Computed values

compound & space group & system & method & remark & result \\
\hline
cubic Bi₂(CO₃)₃(111) slab & No. 199 & terminated by 3 O over 3 O and 3 O, from the bulk band edges & DFT-r2SCAN & - & E_vac − E_CBM 3.15 eV \\
cubic nickel hafnium fluoride (NiHfF₆) & No. 225 & (210)-oriented surface, terminated by F (out of NiHfF₄) over half a layer of F, NiHfF₃ (out of NiHfF₄) and 2 F, from the bulk band edges & r2SCAN+U & - & E_vac − E_CBM 3.83 eV \\
Sc2TeS2 & Immm & Mg on Sc's site, in the growth that favours it most & r2SCAN+rVV10 with HSE06 band edges & further charges may be stable & E_form at the VBM (q = 0) 1.26 eV; E_form at the VBM (q = -1) 1.31 eV \\
orthorhombic silver chromium hafnium sulfide (AgCrHfS₄) & No. 74 & (110)-oriented surface, terminated by half a layer of Ag over S & DFT-r2SCAN & - & outward relaxation of surface Ag atoms relative to the slab center -1.00 Å \\